DFT (LDA) gives polar orthorhombic (Pca21) ZrO2 with Mg on 3.12% of the cation sites and compensating vacancies on 1.56% of the O sites ((111) film at +3% biaxial strain, one quasi-random Zr31MgO63 cell, uniform polarization reversal with the polar and spacer layers swapping roles) (remark: the same calculation in r2SCAN+rVV10 missed its lab check; the polar phase is strongly distorted; real films switch at far lower fields) an intrinsic Ec from the steepest slope of the path (forward) of 8.0 MV/cm and an intrinsic coercive field from the maximum slope of the switching path, backward of 3.7 MV/cm.
DFT (PBEsol) gives polar o-Hf0.5Zr0.5O2 co-doped on the cation sublattice with Lu (3.12%) and Ta (3.12%) (stress-free, one quasi-random Hf15Zr15LuTaO64 cell, uniform polarization reversal with the polar and spacer layers swapping roles) (remark: the same calculation in r2SCAN+rVV10 missed its lab check; another path to the same state is lower; real films switch at far lower fields) an intrinsic Ec from the steepest slope of the path (forward) of 15.3 MV/cm and an intrinsic coercive field from the maximum slope of the switching path, backward of 15.8 MV/cm.
DFT (r2SCAN) gives cation–anion codoped Pca2₁ Hf0.5Zr0.5O2 (Gd on 6.25% of cation sites, F on 3.12% of anion sites) (stress-free, one quasi-random Hf15Zr15Gd2O62F2 cell, uniform polarization reversal with the polar and spacer layers swapping roles) (remark: the same calculation in r2SCAN+rVV10 missed its lab check; real films switch at far lower fields) an intrinsic Ec from the steepest slope of the path (forward) of 13.0 MV/cm and an intrinsic coercive field from the maximum slope of the switching path, backward of 8.2 MV/cm.
DFT (PBEsol) gives wurtzite Al0.75Sc0.25N alloyed with Y at 8.33% of the cation sites ((0001) film at -3% biaxial strain, one quasi-random Al32Sc12Y4N48 cell, uniform polarization reversal through the layered hexagonal structure) (remark: the same calculation in r2SCAN+rVV10 missed its lab check; real films switch at far lower fields) an intrinsic Ec from the steepest slope of the path (forward) of 35.1 MV/cm and an intrinsic coercive field from the maximum slope of the switching path, backward of 33.7 MV/cm.
DFT (r2SCAN) gives polar o-Hf0.5Zr0.5O2 with 3.12% of the cations replaced by Sr and 1.56% of the O sites left vacant as compensation (stress-free, one quasi-random Zr16Hf15SrO63 cell, uniform polarization reversal with the polar and spacer layers swapping roles) (remark: the same calculation in r2SCAN+rVV10 missed its lab check; real films switch at far lower fields) an intrinsic Ec from the steepest slope of the path (forward) of 10.9 MV/cm and an intrinsic coercive field from the maximum slope of the switching path, backward of 10.1 MV/cm.
DFT (PBEsol) gives polar o-ZrO2 with 6.25% of the cations replaced by Y and 1.56% of the O sites left vacant as compensation ((111) film at +1% biaxial strain, one quasi-random Zr30Y2O63 cell, uniform polarization reversal with oxygen crossing the cation planes, through Pbcm) (remark: the same calculation in r2SCAN+rVV10 missed its lab check; real films switch at far lower fields) an intrinsic Ec from the steepest slope of the path (forward) of 16.7 MV/cm and an intrinsic coercive field from the maximum slope of the switching path, backward of 15.5 MV/cm.
DFT (PBEsol) predicts that polar orthorhombic (Pca21) ZrO2 with Ge on 6.25% of the cation sites ((111) film at 0% biaxial strain, one quasi-random Zr30Ge2O64 cell, uniform polarization reversal with oxygen crossing the cation planes, through Pbcm) (remark: the same calculation in r2SCAN+rVV10 missed its lab check; real films switch at far lower fields) has an intrinsic Ec from the steepest slope of the path (forward) of 16.4 MV/cm and an intrinsic coercive field from the maximum slope of the switching path, backward of 17.5 MV/cm.
DFT (LDA) predicts that oxygen-deficient ferroelectric o-phase Hf0.5Zr0.5O2 (Pca2_1), uncompensated, O-site vacancy fraction 1.56% ((001) film at -2% biaxial strain, one quasi-random Hf16Zr16O63 cell, uniform polarization reversal through the tetragonal structure) (remark: the same calculation in r2SCAN+rVV10 missed its lab check; real films switch at far lower fields) has an intrinsic Ec from the steepest slope of the path (forward) of 14.3 MV/cm and an intrinsic coercive field from the maximum slope of the switching path, backward of 14.2 MV/cm.
DFT (PBEsol) predicts that oxygen-deficient ferroelectric o-phase HfO2 (Pca2_1), uncompensated, O-site vacancy fraction 3.12% ((111) film at -2% biaxial strain, Hf32O62 cell, uniform polarization reversal with the polar and spacer layers swapping roles) (remark: the same calculation in r2SCAN+rVV10 missed its lab check; real films switch at far lower fields) has an intrinsic Ec from the steepest slope of the path (forward) of 15.2 MV/cm and an intrinsic coercive field from the maximum slope of the switching path, backward of 11.3 MV/cm.
DFT (LDA) gives wurtzite AlN alloyed with Y at 16.7% of the cation sites ((0001) film at +2% biaxial strain, one quasi-random Al40Y8N48 cell, uniform polarization reversal through the layered hexagonal structure) (remark: the same calculation in r2SCAN+rVV10 missed its lab check; real films switch at far lower fields) an intrinsic Ec from the steepest slope of the path (forward) of 23.2 MV/cm and an intrinsic coercive field from the maximum slope of the switching path, backward of 23.3 MV/cm.
DFT (LDA) predicts that polar o-ZrO2 co-doped on the cation sublattice with Gd (12.5%) and Ta (12.5%) (stress-free, one quasi-random Zr24Gd4Ta4O64 cell, uniform polarization reversal through the tetragonal structure) (remark: the same calculation in r2SCAN+rVV10 missed its lab check; real films switch at far lower fields) has an intrinsic Ec from the steepest slope of the path (forward) of 7.8 MV/cm and an intrinsic coercive field from the maximum slope of the switching path, backward of 8.3 MV/cm.
r²SCAN+rVV10 gives polar o-ZrO2 with 6.25% of the cations replaced by Sb and 1.56% of the O sites left vacant as compensation (stress-free, one quasi-random Zr30Sb2O63 cell, uniform polarization reversal through the tetragonal structure) (remark: this method missed its lab check; real films switch at far lower fields) an intrinsic Ec from the steepest slope of the path (forward) of 13.9 MV/cm and an intrinsic coercive field from the maximum slope of the switching path, backward of 5.7 MV/cm.
DFT (PBEsol) gives polar o-HfO2 co-doped on the cation sublattice with Sc (12.5%) and Ta (12.5%) (stress-free, one quasi-random Hf24Sc4Ta4O64 cell, uniform polarization reversal with the polar and spacer layers swapping roles) (remark: the same calculation in r2SCAN+rVV10 missed its lab check; real films switch at far lower fields) an intrinsic Ec from the steepest slope of the path (forward) of 17.2 MV/cm and an intrinsic coercive field from the maximum slope of the switching path, backward of 15.0 MV/cm.
DFT (PBEsol) predicts that the polar o-phase of Hf0.5Zr0.5O2 (Pca2₁) ((111) film at 0% biaxial strain, one quasi-random Hf16Zr16O64 cell, uniform polarization reversal with the polar and spacer layers swapping roles) (remark: the same calculation in r2SCAN+rVV10 missed its lab check; another path to the same state is lower; real films switch at far lower fields) has an intrinsic Ec from the steepest slope of the path (forward) of 14.7 MV/cm and an intrinsic coercive field from the maximum slope of the switching path, backward of 14.3 MV/cm.
DFT (LDA) predicts that wurtzite GaN alloyed with B at 20.8% of the cation sites (stress-free, one quasi-random Ga38B10N48 cell, uniform polarization reversal through the layered hexagonal structure) (remark: the same calculation in r2SCAN+rVV10 missed its lab check; real films switch at far lower fields) has an intrinsic Ec from the steepest slope of the path (forward) of 40.3 MV/cm and an intrinsic coercive field from the maximum slope of the switching path, backward of 39.5 MV/cm.
DFT (r2SCAN) predicts that Pca2_1 Hf0.5Zr0.5O2:Ge with 3.12% Ge on the cation sublattice and 1.56% uncompensated O vacancies on the O sublattice (stress-free, one quasi-random Zr16Hf15GeO63 cell, uniform polarization reversal with the polar and spacer layers swapping roles) (remark: the same calculation in r2SCAN+rVV10 missed its lab check; another path to the same state is lower; real films switch at far lower fields) has an intrinsic Ec from the steepest slope of the path (forward) of 12.3 MV/cm and an intrinsic coercive field from the maximum slope of the switching path, backward of 11.9 MV/cm.
r²SCAN+rVV10 gives polar o-Hf0.5Zr0.5O2 with 3.12% of the cations replaced by Ca and 1.56% of the O sites left vacant as compensation ((001) film at 0% biaxial strain, one quasi-random Zr16Hf15CaO63 cell, uniform polarization reversal through the tetragonal structure) (remark: this method missed its lab check; real films switch at far lower fields) an intrinsic Ec from the steepest slope of the path (forward) of 10.5 MV/cm and an intrinsic coercive field from the maximum slope of the switching path, backward of 8.5 MV/cm.
DFT (r2SCAN) predicts that polar orthorhombic (Pca21) Hf0.25Zr0.75O2 with Ge on 6.25% of the cation sites (stress-free, one quasi-random Zr23Hf7Ge2O64 cell, uniform polarization reversal through the tetragonal structure) (remark: the same calculation in r2SCAN+rVV10 missed its lab check; real films switch at far lower fields) has an intrinsic Ec from the steepest slope of the path (forward) of 7.3 MV/cm and an intrinsic coercive field from the maximum slope of the switching path, backward of 5.7 MV/cm.
DFT (r2SCAN) predicts that wurtzite AlN with Mg on 4.17% of the cation sites and Si on 4.17% of the cation sites (stress-free, one quasi-random Al44Mg2Si2N48 cell, uniform polarization reversal through the layered hexagonal structure) (remark: the same calculation in r2SCAN+rVV10 missed its lab check; real films switch at far lower fields) has an intrinsic Ec from the steepest slope of the path (forward) of 33.8 MV/cm and an intrinsic coercive field from the maximum slope of the switching path, backward of 33.5 MV/cm.
DFT (r2SCAN) gives wurtzite GaN alloyed with Sc at 8.33% of the cation sites ((0001) film at -2% biaxial strain, one quasi-random Ga44Sc4N48 cell, uniform polarization reversal through the layered hexagonal structure) (remark: the same calculation in r2SCAN+rVV10 missed its lab check; real films switch at far lower fields) an intrinsic Ec from the steepest slope of the path (forward) of 49.4 MV/cm and an intrinsic coercive field from the maximum slope of the switching path, backward of 49.4 MV/cm.
r²SCAN+rVV10 predicts that polar o-ZrO2 with 6.25% of the cations replaced by Be and 3.12% of the O sites left vacant as compensation (stress-free, one quasi-random Zr30Be2O62 cell, uniform polarization reversal with oxygen crossing the cation planes, through Pbcm) (remark: this method missed its lab check; real films switch at far lower fields) has an intrinsic Ec from the steepest slope of the path (forward) of 19.4 MV/cm and an intrinsic coercive field from the maximum slope of the switching path, backward of 20.5 MV/cm.
DFT (LDA) gives wurtzite AlN with Ca on 4.17% of the cation sites and O on 4.17% of the anion sites (stress-free, one quasi-random Al46Ca2N46O2 cell, uniform polarization reversal through the layered hexagonal structure) (remark: the same calculation in r2SCAN+rVV10 missed its lab check; real films switch at far lower fields) an intrinsic Ec from the steepest slope of the path (forward) of 25.2 MV/cm and an intrinsic coercive field from the maximum slope of the switching path, backward of 25.6 MV/cm.
DFT (r2SCAN) gives polar o-ZrO2 co-doped on the cation sublattice with La (6.25%) and Nb (6.25%) (stress-free, one quasi-random Zr28La2Nb2O64 cell, uniform polarization reversal with the polar and spacer layers swapping roles) (remark: the same calculation in r2SCAN+rVV10 missed its lab check; real films switch at far lower fields) an intrinsic Ec from the steepest slope of the path (forward) of 5.9 MV/cm and an intrinsic coercive field from the maximum slope of the switching path, backward of 7.4 MV/cm.
r²SCAN+rVV10 gives polar orthorhombic (Pca21) ZrO2 with Y on 3.12% of the cation sites and F on 1.56% of the anion sites (stress-free, one quasi-random Zr31YO63F cell, uniform polarization reversal with oxygen crossing the cation planes, through Pbcm) (remark: this method missed its lab check; real films switch at far lower fields) an intrinsic Ec from the steepest slope of the path (forward) of 13.6 MV/cm and an intrinsic coercive field from the maximum slope of the switching path, backward of 13.6 MV/cm.
DFT (LDA) gives As-doped wurtzite GaN (8.33% anion substitution) (stress-free, Ga48N44As4 cell, uniform polarization reversal through the layered hexagonal structure) (remark: the same calculation in r2SCAN+rVV10 missed its lab check; real films switch at far lower fields) an intrinsic Ec from the steepest slope of the path (forward) of 39.0 MV/cm and an intrinsic coercive field from the maximum slope of the switching path, backward of 38.9 MV/cm.
r²SCAN+rVV10 predicts that polar orthorhombic (Pca21) Hf0.5Zr0.5O2 with V on 12.5% of the cation sites and N on 6.25% of the anion sites (stress-free, one quasi-random Hf14Zr14V4O60N4 cell, uniform polarization reversal with oxygen crossing the cation planes, through Pbcm) (remark: this method missed its lab check; real films switch at far lower fields) has an intrinsic Ec from the steepest slope of the path (forward) of 24.2 MV/cm and an intrinsic coercive field from the maximum slope of the switching path, backward of 11.3 MV/cm.
DFT (PBEsol) predicts that Ge-doped wurtzite GaN with Ge on 12.5% of cation sites and charge-compensating vacancies on 4.17% of cation sites (stress-free, one quasi-random Ga40Ge6N48 cell, uniform polarization reversal through the layered hexagonal structure) (remark: the same calculation in r2SCAN+rVV10 missed its lab check; real films switch at far lower fields) has an intrinsic Ec from the steepest slope of the path (forward) of 36.4 MV/cm and an intrinsic coercive field from the maximum slope of the switching path, backward of 34.9 MV/cm.
DFT (r2SCAN) gives the polar o-phase of HfO2 (Pca2₁) ((001) film at -2% biaxial strain, uniform polarization reversal through the tetragonal structure) (remark: the same calculation in r2SCAN+rVV10 missed its lab check; real films switch at far lower fields) an intrinsic Ec from the steepest slope of the path (forward) of 20.8 MV/cm and an intrinsic coercive field from the maximum slope of the switching path, backward of 20.7 MV/cm.
DFT (LDA) predicts that Pca2₁ Hf0.5Zr0.5O2 with 6.25% Ti on the cation sites ((111) film at -1% biaxial strain, one quasi-random Hf15Zr15Ti2O64 cell, uniform polarization reversal with oxygen crossing the cation planes, through Pbcm) (remark: the same calculation in r2SCAN+rVV10 missed its lab check; real films switch at far lower fields) has an intrinsic Ec from the steepest slope of the path (forward) of 15.9 MV/cm and an intrinsic coercive field from the maximum slope of the switching path, backward of 16.2 MV/cm.
r²SCAN+rVV10 predicts that polar o-Hf0.5Zr0.5O2 with 6.25% of the cations replaced by Y and 1.56% of the O sites left vacant as compensation ((111) film at -2% biaxial strain, one quasi-random Hf15Zr15Y2O63 cell, uniform polarization reversal through the tetragonal structure) (remark: this method missed its lab check; real films switch at far lower fields) has an intrinsic Ec from the steepest slope of the path (forward) of 8.4 MV/cm and an intrinsic coercive field from the maximum slope of the switching path, backward of 7.6 MV/cm.
DFT (r2SCAN) gives polar o-ZrO2 with 9.38% of the cations replaced by Zn and 4.69% of the O sites left vacant as compensation (stress-free, one quasi-random Zr29Zn3O61 cell, uniform polarization reversal with oxygen crossing the cation planes, through Pbcm) (remark: the same calculation in r2SCAN+rVV10 missed its lab check; real films switch at far lower fields) an intrinsic Ec from the steepest slope of the path (forward) of 14.8 MV/cm and an intrinsic coercive field from the maximum slope of the switching path, backward of 11.5 MV/cm.
DFT (PBEsol) gives polar orthorhombic (Pca21) ZrO2 with Y on 12.5% of the cation sites and Nb on 12.5% of the cation sites (stress-free, one quasi-random Zr24Y4Nb4O64 cell, uniform polarization reversal with oxygen crossing the cation planes, through Pbcm) (remark: the same calculation in r2SCAN+rVV10 missed its lab check; real films switch at far lower fields) an intrinsic Ec from the steepest slope of the path (forward) of 13.9 MV/cm and an intrinsic coercive field from the maximum slope of the switching path, backward of 14.5 MV/cm.